We ran HISS on the (0001) surface of Pd2SnSe3 in P-3m1 (10.0 Å film) (remark: doubtful: it includes the strain energy of another functional's geometry) and found that its γ_surf is 0.3 J m⁻².
When the (100) surface plane of ordered In0.5Al0.5As0.5Sb0.5 in Pmmn (7.5 Å thick) is calculated with DFT (PBEsol), the γ_surf is 0.5 J m⁻².